Task: estimate the HSE06 on r2SCAN geometries result for an In atom (bonded to 5 O at 2.05 to 2.20 Å) in low-density amorphous InGaZnO$_{4}$ (4.75 g/cm³) (sample 5, generated by quenching, no defect introduced) (remark: such values missed their lab check, which had only other elements; a learned potential made the glass).
Answer: ¹¹⁵In quadrupole coupling C_Q (eQV_zz/h) 239 MHz

Task: estimate the r2SCAN+rVV10 result for adsorbed HfCl$_{4}$ on hydroxylated bixbyite-type Y$_{2}$O$_{3}$(111), 3.1 bridging OH/nm² (not dissociated, surface concentration 0.52E14 cm-2) (remark: at best metastable, as a reacted form is lower in r2SCAN+rVV10; a bond of the surface opens).
Answer: distortion energy of the surface on adsorption 3.99 eV, adsorbate distortion energy 2.70 eV, E$_{int}$ between the deformed adsorbate and surface -10.33 eV, nonlocal vdW term of the adsorption energy -0.53 eV, ΔZPE of adsorption 0.02 eV and highest harmonic ν̃ of the adsorbate 326 cm⁻¹

Task: estimate the r2SCAN-D4//PBE0-D3(BJ) result for the gas-phase reaction Ti(C5Me5)(OiPr)3 → Ti(C5Me5)H(OiPr)2 + Me2CO (remark: not checked against measurements).
Answer: 298 K reaction enthalpy 192.1 kJ/mol

Task: estimate the r2SCAN+rVV10 result for the etch step (*O)SiF3 + HF(g) → *OH + SiF4(g) (HF breaking the last Si-O back bond; once the site has reacted with 1 HF) on a-SiO$_{2}$, surface OH number density = 4.1 per nm² (initial bond lengths at one Si site: Si–F 1.56, 1.57, 1.57 Å, Si–O 1.59 Å, cell area 1.45 nm²) (remark: one patch of a glass that a learned potential made; one site of one small amorphous model; the saddle covers only part of the step; the surface is metastable, as it has a lower form).
Answer: zero-point energy correction to the activation barrier, relative to the adsorbed state -0.08 eV and ΔZPE of the transition state relative to the separated reactants 0.00 eV

Task: estimate the r2SCAN ΔSCF on r2SCAN+rVV10 geometries result for an O atom (bonded to H and C; donating an H bond to O) of intact adsorbed HCOOH on Mo(110) with half a monolayer of O adsorbed at three-fold hollows in a (2×1) pattern (θ = 0.89 nm⁻²) (remark: at best metastable, as a reacted form is lower).
Answer: BE(O 1s) relative to the Fermi edge with single-line experimental calibration 533.29 eV

Q: What does r2SCAN with HSE06 band edges + a polaron self-interaction correction give for the $\mathrm{Er_{Hf}}$ defect in ordered Hf$_{0.5}$Zr$_{0.5}$O$_{2}$ (P-1, triclinic) (ordered alloy, at the chemical-potential limit that minimizes the defect formation energy, μ_Er = -8.1 eV and μ_Hf = -9.21 eV referenced to the elements) (remark: the guest's 4f shell is frozen; not checked against measurements)?
A: The charge-state 0 formation energy (E$_{F}$ at the VB maximum) is 1.91 eV.

Q: What does r2SCAN+rVV10 give for wurtzite GaN co-doped with Zn (12.5% of cation sites) and Si (12.5% of cation sites) (zero stress, one Ga$_{36}$Zn$_{6}$Si$_{6}$N$_{48}$ special quasirandom structure (SQS)) (remark: the same calculation in HSE06 missed its lab check)?
A: The computed band gap (counting any defect levels) is 1.69 eV.

Task: estimate the transition-state theory on r2SCAN+rVV10 result for the reaction Ru(acac)2(CO)2 → Ru(acac)(CO)2* + acac* (Ru(acac)2(CO)2 = bis(acetylacetonato)dicarbonylruthenium) on bare ruthenium(0001) (surface cell area 1.57 nm², p = 10 Pa) (remark: this method missed its lab check on sticking probabilities; a higher saddle may lie on the way; crowded by its periodic images; the adsorbed molecule has a nearly broken bond; with estimated vibrations).
Answer: log10(ν / s⁻¹) of the reaction out of the adsorbed state at 250 °C 13.6 and log10[k(250 °C)/s⁻¹] for the adsorbed precursor state reacting 5.7

Task: estimate the HISS result for a nearest-neighbor $\mathrm{As_{N}}$–$\mathrm{V_{Ga}}$ pair in GaN (total magnetization (μB): 0 for q = -1, 1 for q = -2) (remark: the same atoms are lower as another defect; a lower electronic state was found; one charge is never the lowest (negative U); such values missed their lab check).
Answer: E$_{em}$^vert (e⁻ capture, initial q = -1) 0.20 eV, vertical defect-to-conduction-band transition energy, initial charge -2 2.09 eV, vertical emission energy for radiative hole capture at charge state -2 1.97 eV and vertical optical ionization energy, hole to the valence band, initial charge state -1 3.86 eV

Q: What does LAK on r2SCAN geometries give for an O atom (bonded to 3 In; 3.96 Å from the defect) at interstitial H (charge -1; as H on metal; nearest metals In at 1.8 Å, In at 2.2 Å, Zn at 2.4 Å, In at 2.5 Å and In at 3.1 Å) in a-In–Ga–Zn–O with cation ratio In:Ga:Zn = 4:2:3 (remark: such values missed their lab check; a learned potential made the glass; usually not the lowest form at this charge)?
A: The ¹⁷O quadrupolar coupling constant C_Q is 4.67 MHz.

Q: What does scalar-relativistic PBE0 give for the Be + Mn system (two neutral atoms in free space) (lowest-lying state found, central collision (b = 0), energy in the centre-of-mass frame) (remark: not checked against measurements)?
A: The distance of closest approach r$_{0}$ at E = 1 eV is 1.805 angstrom, the distance of closest approach r$_{0}$ at E = 3 eV is 1.483 angstrom, the distance of closest approach r$_{0}$ at E = 10 eV is 1.139 angstrom, the distance of closest approach r$_{0}$ at E = 30 eV is 0.892 angstrom, the distance of closest approach r$_{0}$ at E = 100 eV is 0.663 angstrom and the distance of closest approach r$_{0}$ at E = 300 eV is 0.4623 angstrom.

Task: estimate the r²SCAN result for the Σ15 (5-12)[11-2] symmetric tilt grain boundary in CsCl-type NiAl.
Answer: shortest aluminum-aluminum distance 2.72 angstrom, minimum Al-Ni distance 2.27 angstrom and shortest nickel-nickel distance 2.45 angstrom

Q: What does r2SCAN+rVV10 give for the reaction N-H* + HfCp(OMe)3 → N-Hf(C5H5)(OMe)2* + MeOH (HfCp(OMe)3 = (cyclopentadienyl)trimethoxohafnium) at a full inhibitor layer of acetylacetone (enol) (bound by Hacac + NH2* → C5H7O2* + NH3; 3.4 per nm²), less one molecule per cell, on amorphous Si3N4 with 4.3 NH2 and 4.3 NH per nm² (1.16 nm² cell) (remark: one patch of a glass that a learned potential made; the slab has a lower form)?
A: The Bader atomic charge of the N atom taking part in the reaction, at the transition state is -1.78 e, the Bader atomic charge of the H atom taking part in the reaction, at the transition state is 0.59 e, the Bader atomic charge of the Hf atom taking part in the reaction, at the transition state is 2.52 e and the Bader atomic charge of the O atom taking part in the reaction, at the transition state is -1.24 e.

Q: What does harmonic transition-state theory on rev-vdW-DF2 give for SiCl$_{2}$CH$_{2}$CHCH$_{2}$(ads) → CH$_{2}$CHCH$_{2}$(ads) + SiCl$_{2}$(ads) on mixed-terminated (Co/Si) CoSi(100) (remark: this method missed its lab check on barriers)?
A: The log10 k$_{fwd}$ (s⁻¹) at 200 °C is 4.5, the log10 k$_{fwd}$ (s⁻¹) at 300 °C is 6.0, the log10 k$_{fwd}$ (s⁻¹) at 400 °C is 7.0 and the 300 °C reverse rate constant per site at unit coverages, log10(k/s⁻¹) is 8.6.

Q: What does r²SCAN give for an In atom (with a share of the trapped electrons; neighbours O at 2.06, 2.11 and 2.17 Å; nearest metal In at 2.70 Å; 5.11 Å from the defect) at interstitial H (charge -1; as a hydroxyl; nearest metals In at 2.6 Å, In at 2.7 Å, Ga at 2.8 Å, In at 2.8 Å and In at 3.0 Å) in In-Ga-O in the amorphous phase (In:Ga at. ratio 1:1) (remark: not checked against measurements; a learned potential made the glass; the structure isn't a minimum in HSE06; metals trap two of the electrons, and in HSE06 such forms are almost never as stable as charge +1; includes a lasting rearrangement of the glass; without the cell's charged background, about 0.2 eV higher per unit of positive charge; with the core hole its sign may differ)?
A: The initial-state In 1s core-level shift (CLS) from the mean In binding energy in the defect-free film is -0.50 eV and the change in the atom's initial-state In 1s binding energy on introducing the defect is -0.01 eV.

Q: What does r²SCAN give for an extra Cu atom in amorphous SiO2 of low density (charge +1, mean over cells) (remark: the glass is a bond-switching model)?
A: The Bader atomic charge of Cu at the TS of the hop is 0.74 e, the total magnetization at the diffusion saddle point is 0 μ_B, the NN distance of Cu (migration transition state, TS) is 1.97 angstrom and the saddle-point strain energy of the amorphous network during migration is 0.59 eV.

Q: What does rev-vdW-DF2//r2SCAN+rVV10 give for NH3 adsorbed on hydroxylated monoclinic HfO2(001), with 7.6 bridging OH per nm² (coverage 0.95 per nm², intact) (remark: not checked against measurements)?
A: The E$_{ad}$ (negative values indicate attraction to the surface) is -1.05 eV.

Q: What does r²SCAN give for a Zn atom (bonded to 4 O; 3.85 Å from the defect) at interstitial H (charge -1; as H on metal; nearest metals In at 1.9 Å, In at 2.1 Å, In at 2.9 Å, In at 3.2 Å and In at 3.7 Å) in a-In–Ga–Zn–O with cation ratio In:Ga:Zn = 3:1:1 (remark: not checked against measurements; a learned potential made the glass; usually not the lowest form at this charge; includes a lasting rearrangement of the glass; without the cell's charged background, about 0.2 eV higher per unit of positive charge; with the core hole its sign may differ)?
A: The initial-state Zn 1s core-level shift (CLS) from the mean Zn binding energy in the defect-free film is -0.39 eV and the change in the atom's initial-state Zn 1s binding energy on introducing the defect is -0.12 eV.

Q: What does LAK ΔSCF on r2SCAN geometries give for an O atom (neighbours Zn at 1.95 Å (which has 4 O), Zn at 1.98 Å (4 O), Zn at 2.09 Å (3 O), Zn at 2.09 Å (5 O); 2.67 Å from the defect) at interstitial H (charge -1; as H on metal; nearest metals Zn at 1.7 Å, Zn at 1.8 Å, Zn at 1.9 Å, Ga at 3.1 Å and Ga at 3.5 Å) in Ga-Zn-O in the amorphous phase (Ga:Zn at. ratio 2:1) (remark: not checked against measurements; a learned potential made the glass; usually not the lowest form at this charge; includes a lasting rearrangement of the glass; without the cell's charged background, about 0.2 eV higher per unit of positive charge)?
A: The O 1s binding energy relative to the average for oxygen in the defect-free film is -1.10 eV.

Q: What does r2SCAN+rVV10 give for H$_{2}$S on fluorinated anatase TiO$_{2}$(101) (5.2 terminal and 5.2 bridging F per nm²) (not dissociated, surface concentration 0.86E14 cm-2) (remark: not checked against measurements; the gap nearly closes, so it's sensitive to the cell and method)?
A: The E$_{ad}$ (negative values indicate attraction to the surface) is -0.24 eV.

Q: What does CCSD(T)//ωB97X-D3(BJ) give for the gas-phase dissociative ionization e⁻ + GaCl(NMe3) → Ga(NMe3) + Cl⁺ + 2 e⁻ (remark: not checked against measurements)?
A: The thermodynamic energy threshold E$_{thr}$ at 0 K is 17.70 eV.

Task: estimate the r2SCAN ΔSCF on r2SCAN+rVV10 geometries result for a surface O atom (bonded to H and Sn; accepting an H bond from O; level with the surface's top heavy atom; one of 6 alike) of hydroxylated rutile SnO2(110), with 4.7 terminal OH and 4.7 bridging OH per nm² (remark: its lab check passed, but had no case like this).
Answer: O 1s core ionization energy (vacuum-level reference, calibrated using one measured peak) 536.67 eV, O 1s BE shift from the substrate signal 0.67 eV, O 1s initial-state shift vs. the substrate line -0.45 eV and O 1s final-state shift vs. the substrate line 1.12 eV

Q: What does ωB97M-V/SMD//B3LYP-D4 give for the aqueous oxidation of the Si-Si bond of Si(OH)-Si at a corner of a ten-atom cage cut from silicon and capped with H, as on a (111) face (a cluster model of silicon) by H2O2 (3 further explicit waters, etchant at 1 mol/L, multistep oxidation) (remark: this method missed its lab check)?
A: The gas-phase electronic contribution to ΔG‡ at 25 °C is -22.5 kJ/mol, the continuum solvation contribution to the Gibbs energy of activation at 25 °C is 55.6 kJ/mol, the zero-point component ΔE$_{ZPE}$ of the Gibbs activation energy at 25 °C is 2.6 kJ/mol, the thermal enthalpy term in the activation free energy at 25 °C is -0.7 kJ/mol and the entropic component of the activation free energy (−TΔS, 25 °C) is 57.4 kJ/mol.

Task: estimate the B2GP-PLYP-D3(BJ)//ωB97X-D3(BJ) result for the gas-phase dissociative electron attachment e⁻ + Me2C=CH2 → CH3C(CH2)2⁻ + H (parent molecule: isobutene) (remark: not checked against measurements).
Answer: thermodynamic energy threshold E$_{thr}$ at 0 K 3.23 eV